{"compound": "NaGaSn7", "space_group": "P-43m", "method": "HSE06 with spin-orbit coupling", "SOC-included electronic gap at the HSE06 level [eV]": 0.00, "E_inv (HSE06, negative for inverted bands) [eV]": -0.54}
{"compound": "thallium antimony telluride", "space_group": "R-3m", "method": "HSE06 with spin-orbit coupling", "SOC-included electronic gap at the HSE06 level [eV]": 0.00, "E_inv (HSE06, negative for inverted bands) [eV]": 0.01}
{"compound": "alpha-Na2MgPb", "method": "HSE06 with spin-orbit coupling", "SOC-included electronic gap at the HSE06 level [eV]": 0.00, "E_inv (HSE06, negative for inverted bands) [eV]": -0.84}
{"compound": "CaMg3Cd2Bi4", "space_group": "P2/m", "method": "HSE06 with spin-orbit coupling", "SOC-included electronic gap at the HSE06 level [eV]": 0.00, "E_inv (HSE06, negative for inverted bands) [eV]": -0.86}
{"compound": "TlGeTe", "space_group": "R-3m", "method": "HSE06 with spin-orbit coupling", "SOC-included electronic gap at the HSE06 level [eV]": 0.00, "E_inv (HSE06, negative for inverted bands) [eV]": -0.90}
{"compound": "NaBiSn2Te4", "space_group": "P4/mmm", "method": "HSE06 with spin-orbit coupling", "SOC-included electronic gap at the HSE06 level [eV]": 0.00}
{"compound": "Ba2Sr4PbSnO2", "space_group": "Cmmm", "method": "HSE06 with spin-orbit coupling", "SOC-included electronic gap at the HSE06 level [eV]": 0.00}
{"compound": "SrSn6", "space_group": "R-3m", "method": "HSE06 with spin-orbit coupling", "SOC-included electronic gap at the HSE06 level [eV]": 0.00, "E_inv (HSE06, negative for inverted bands) [eV]": 0.11}
{"compound": "Hg3Sb2Se3", "space_group": "R3m", "method": "HSE06 with spin-orbit coupling", "SOC-included electronic gap at the HSE06 level [eV]": 0.00}
{"compound": "InSn2Sb", "space_group": "Pmma", "method": "HSE06 with spin-orbit coupling", "SOC-included electronic gap at the HSE06 level [eV]": 0.00, "E_inv (HSE06, negative for inverted bands) [eV]": -1.17}
{"compound": "ordered SrAuSb0.5As0.5", "space_group": "Pmmn", "method": "HSE06 with spin-orbit coupling", "SOC-included electronic gap at the HSE06 level [eV]": 0.00, "E_inv (HSE06, negative for inverted bands) [eV]": -0.28}
{"compound": "Ba3Mg4Hg2Bi6", "space_group": "C2/m", "method": "HSE06 with spin-orbit coupling", "SOC-included electronic gap at the HSE06 level [eV]": 0.00, "E_inv (HSE06, negative for inverted bands) [eV]": -0.19}